Simulation summary

- Cl-capped silicon (100)-(2×1) surface, one Cl on each atom of the dimers, reaction Cl* + AsH3 → AsH2* + HCl, simulation cell cross-section 1.18 nm²: ωB97M-V//r²SCAN+rVV10 (remark: not checked against measurements; the gaseous product is hardly bound there) ΔE, separated reactants → adsorbed products 0.41 eV
- cleavage of SiClCH3* into CH3* and SiCl* on δ-Ni2Si(100) terminated by Ni (axis convention b < a < c): rev-vdW-DF2 (remark: not checked against measurements) Δ$_{r}$E for separately adsorbed species 0.46 eV
- 0.25 ML O(hcp)/Ru(0001) in the (2×2) phase, reaction ZnEt2 → ZnEt* + Et* (dissociative adsorption), periodic surface cell, 1.01 nm²: rev-vdW-DF2//r²SCAN+rVV10 (remark: not checked against measurements) overall reaction energy, from the separated reactants to the product -1.85 eV, product energy referenced to the separated reactants, at the energetically preferred site found -1.84 eV
- bare W(110) slab, reaction [C2H5O]* + HfCl4 → Cl* + [C2H5O]HfCl3 at a full inhibitor layer of ethanol (bound by EtOH → C2H5O* + ½ H2; 6.7 per nm²), less one molecule per cell,, simulation cell cross-section 1.48 nm²: r²SCAN+rVV10 (remark: not checked against measurements; the reference layer relaxed to a lower form) ΔE, separated reactants → adsorbed products -1.13 eV
- the reaction CHOH* → HCO* + H* on Pt(111): rev-vdW-DF2 (remark: not checked against measurements) Δ$_{r}$E for separately adsorbed species -0.07 eV
- hydrogen-covered Si(001)-(2×1) surface, apart from the reaction site, with one carbon atom directly underneath that site, reaction Cl* + H* → HCl(g) (recombinative desorption) at the two atoms of one dimer (Si-Cl and Si-H), periodic surface cell, 2.36 nm²: HSE06-D3(BJ)//r²SCAN+rVV10 with a ωB97M-V cluster correction (remark: not checked against measurements) ΔE to the non-interacting products (reaction energy) 3.24 eV, ΔE$_{rxn}$ (adsorbed products, before desorption) 3.01 eV, desorption energy of the gaseous product 0.23 eV
- Al(acac)(CH$_{3}$)* → Al(CH$_{3}$)* + acac* on the Al/Co-terminated CoAl(110) surface, acac: acetylacetonate: r²SCAN+rVV10//rev-vdW-DF2 (remark: this method puts whole depositions too far uphill; the program warned about an electronic state; the slab's lower magnetic state isn't used) Δ$_{r}$E for separately adsorbed species 0.32 eV
- *SiI$_{3}$ → *SiI$_{2}$ + *I on C54-TiSi$_{2}$(111) (Si-terminated): r²SCAN+rVV10//rev-vdW-DF2 (remark: not checked against measurements) Δ$_{r}$E for separately adsorbed species -0.24 eV
- bare Cu(111) slab, reaction [C8H20NSi]* + Hf(NMe2)4 → NMe2* + [C8H20NSi]Hf(NMe2)3* (Hf(NMe2)4 = tetrakis(dimethylamido)hafnium) at a full inhibitor layer of butyl(dimethylamino)dimethylsilane (bound by SiMe2(nBu)(NMe2) → SiC8H20N* + ½ H2; 1.3 per nm²), simulation cell cross-section 1.48 nm²: rev-vdW-DF2//r²SCAN+rVV10 (remark: not checked against measurements) ΔE, separated reactants → adsorbed products 0.39 eV
- AlI$_{2}$ + CuI → AlI$_{3}$ + Cu reaction with all species adsorbed on Al-terminated θ-CuAl$_{2}$(001): optB88-vdW//rev-vdW-DF2 (remark: this method puts whole depositions too far uphill; the surface itself rearranges) Δ$_{r}$E for separately adsorbed species 0.30 eV
- amorphous Al$_{2}$O$_{3}$ with 7.2×10¹⁴ OH/cm², reaction Ru(cymene)(chd) → Ru(cymene)* + chd (Ru(cymene)(chd) = (1,3-cyclohexadiene)(p-cymene)ruthenium), simulation cell cross-section 1.11 nm²: optB88-vdW//r²SCAN+rVV10 (remark: not checked against measurements; one patch of a glass that a learned potential made; other bonds change too; the slab has a lower form) net reaction energy with reactants and products at infinite separation 2.22 eV
- amorphous Si$_{2}$N$_{2}$O surface model with NH$_{2}$, OH and NH groups at respective areal densities of 1.7, 3.4 and 3.4 nm⁻², reaction O-H* + PCl3 → O-PCl2* + HCl, simulation cell cross-section 1.18 nm²: rev-vdW-DF2//r²SCAN+rVV10 (remark: not checked against measurements; its edge-sharing tetrahedra may be unusually reactive; one patch of a glass that a learned potential made; the adsorbed by-product has given its proton to another atom; the slab has a lower form) ΔE, separated reactants → adsorbed products -1.14 eV, desorption energy of the gaseous by-product 0.85 eV
- the reaction ScCp2Cl* → ScCp2* + Cl* on Al/Sc-terminated Al3Sc(111): optB88-vdW//rev-vdW-DF2 (remark: this method puts whole depositions too far uphill) Δ$_{r}$E for separately adsorbed species 0.11 eV
- the reaction IrCp(CO)2* → Ir(cyclo[CCHCHCHCH])(CO)2* + H* on Si-terminated IrSi(011) (axes b < a < c): optB88-vdW//rev-vdW-DF2 (remark: this method puts whole depositions too far uphill) Δ$_{r}$E for separately adsorbed species -0.40 eV
- bare Mo(110) slab, reaction HCOOH → O2CH* + H* (by O-H scission), simulation cell cross-section 1.12 nm²: RPBE//r²SCAN+rVV10 (remark: not checked against measurements) reaction energy from the separated reactants to the adsorbed products, with the surface annealed -1.75 eV
- H-elimination step cyclo[CH$_{2}$CH$_{2}$CH$_{2}$CHCH]* → cyclo[CH$_{2}$CH$_{2}$CHCHCH]* + H* on an Ir(111) slab: rev-vdW-DF2 (remark: not checked against measurements) Δ$_{r}$E for separately adsorbed species -0.23 eV